Q: What does r2SCAN+rVV10 give for a neutral C atom on As's site in clean (110)-oriented GaAs surface (1.35 nm² cell)?
A: The Bader charge of the C atom (in the top atomic layer) is -1.22 e, the Bader charge of the C atom (in the second atomic layer) is -1.45 e, the Bader charge of the C atom (in the third atomic layer) is -1.43 e, the Bader charge of the C atom (in the fourth atomic layer) is -1.43 e and the Bader charge of the C atom (in the sixth atomic layer) is -1.43 e.